First-principles data

compound, system, theory, remark, "energy cost of removal at the easiest site found, with any ligands abstracted from the surface [eV]"
"Si(110), with one H on each top Si atom, after adsorbing 9.6 H per nm²", "removal of one surface atom as SiH4(g), 1.25 nm² cell", r²SCAN+rVV10, "not checked against measurements; a rebuilt layer, which a real surface needn't reach; an upper bound", 1.29
"Mo(100) slab, initially bare, with H surface coverage of 2.5 atoms per square nanometre", "removal of one surface atom as Mo(g), 0.79 nm² cell", rev-vdW-DF2//r²SCAN+rVV10, not checked against measurements; an upper bound; r2SCAN+rVV10's magnetism here may be an artefact, 7.28
"4H-SiC(0001), with one H on each top Si atom, after replacing 6.1 H per nm² by Cl", "removal of one surface atom as SiCl4(g), 0.98 nm² cell", RPBE//r²SCAN+rVV10, not checked against measurements; an upper bound; on the hexagonally stacked one of this polytype's two terraces, 6.85
"diamond(100)-(2×1), with one H on each dimer atom, after replacing 7.9 H per nm² by Br", "removal of one surface atom as CBr(g), 1.01 nm² cell", RPBE//r²SCAN+rVV10, not checked against measurements; an upper bound, 7.51